First-principles data

r2SCAN meta-GGA gives one impact of a neutral 50 eV Ar atom on H-terminated Si(111) with 5.2 H per nm² replaced by F (0° incidence (along the normal), aimed 0.1 Å from the top Si atom, passing an H 1.5 Å above the top at 0.10 Å and an Si at the top at 0.10 Å, slab temperature 0 K) (remark: not checked against measurements; one trajectory, not a mean) a net energy change of the relaxed slab plus any departed species at rest, relative to the pristine slab and the free projectile of 9.90 eV.

optB88-vdW//rev-vdW-DF2 gives the reaction (CH3)2NNH2* → N(CH3)2* + NH2* on Ru(0001) precovered with 1.3 cod per nm² (1.59 nm² cell, cod: 1,5-cyclooctadiene) (remark: the same calculation in rev-vdW-DF2 missed its lab check on clean surfaces' barriers; any barrier to entering the layer is left out) an apparent activation energy relative to the gas-phase reactant of -1.23 eV.

r2SCAN meta-GGA predicts that an O vacancy with added H near the interface of orthorhombic Hf0.5Zr0.5O2(100) on amorphous SiO2 (3.0 Å into the orthorhombic Hf0.5Zr0.5O2 from interface 1) (remark: one site in one model; includes a wider rearrangement of the stack; not checked against measurements) has a binding energy (positive if bound) relative to interstitial H 6.2 Å into the orthorhombic Hf0.5Zr0.5O2 (Fermi level at the CBM of orthorhombic Hf0.5Zr0.5O2) of 0.14 eV.

r2SCAN meta-GGA gives wz-CdSe (P6_3mc) with 1.39% In substitution on the Cd sublattice, 2.4×10²⁰ cm⁻³ (periodically repeated neutral dopants, r2SCAN+rVV10 lattice constants of the pristine host, site symmetry 3m) (remark: not checked against measurements) an average In nearest-neighbor distance of 2.616 Å, a shortest In nearest-neighbor distance of 2.615 Å, a d_max(In–NN) of 2.619 Å, an In off-center displacement of 0.00 Å and a mean nearest-neighbour distance at the substitution site in the pristine host of 2.642 Å.